{"compound": "GeSi7", "space_group": "Pm, #6", "system": "P atom occupying a Si lattice site (site 7 of 7), 1-in-28 replacement", "method": "GGA-PBEsol", "remark": "doubtful: it includes the strain energy of another functional's geometry", "substitution energy [eV]": 0.2}
{"compound": "NbMoAl10", "space_group": "R-3, #148", "system": "Si atom occupying an Al lattice site (next to 9 Al and 3 Mo), 1-in-40 replacement", "method": "PET-OMat-S (machine-learned potential)", "substitution energy [eV]": 0.4}
{"compound": "tetragonal perovskite SrHfO3", "system": "Ca atom occupying a Sr lattice site, 1-in-6 replacement", "method": "rSCAN", "remark": "doubtful: it includes the strain energy of another functional's geometry", "substitution energy [eV]": 0.3}
{"compound": "zinc-blende GaN", "space_group": "F-43m", "system": "C substituting for N, 1 in 16", "method": "GGA-PBE", "remark": "doubtful: it includes the strain energy of another functional's geometry", "substitution energy [eV]": 3.2}
{"compound": "In2B2AsP3", "space_group": "Pm", "system": "Ge substituting for In (next to 1 As and 3 P), 1 in 8", "method": "PET-MAD-S 1.6 (machine-learned potential)", "substitution energy [eV]": -0.3}
{"compound": "HfZrTiN3", "space_group": "P3m1, #156", "system": "F atom occupying a N lattice site (next to 3 Hf and 3 Zr), 1-in-12 replacement", "method": "SevenNet-0 (machine-learned potential)", "substitution energy [eV]": 0.4}
{"compound": "CdCl2", "space_group": "C2/m, #12", "system": "Al atom occupying a Cd lattice site, 1-in-12 replacement", "method": "PBE+D3(BJ)", "substitution energy [eV]": 0.5}
{"compound": "orthorhombic SiS2", "system": "O atom occupying a S lattice site, 1-in-24 replacement", "method": "PBE+D3", "remark": "doubtful: it includes the strain energy of another functional's geometry", "substitution energy [eV]": -2.1}
{"compound": "Ta2WMoC4", "space_group": "C2, #5", "system": "P atom occupying a C lattice site (next to 2 Mo, 3 Ta and 1 W), 1-in-12 replacement", "method": "r2SCAN meta-GGA", "substitution energy [eV]": 0.0}
{"compound": "SrPbNb2O6", "space_group": "P4/mmm", "system": "In substituting for Pb, 1 in 4", "method": "SevenNet-0 (machine-learned potential)", "substitution energy [eV]": -0.5}
{"compound": "β-Si3N4", "system": "O atom occupying a N lattice site (site 2 of 2), 1-in-16 replacement", "method": "PBE+D3(BJ)", "remark": "doubtful: it includes the strain energy of another functional's geometry", "substitution energy [eV]": 1.2}
{"compound": "NbMoSe2Te2", "space_group": "P-6m2", "system": "Bi substituting for Te, 1 in 8", "method": "DFT-LDA", "remark": "doubtful: it includes the strain energy of another functional's geometry", "substitution energy [eV]": 0.5}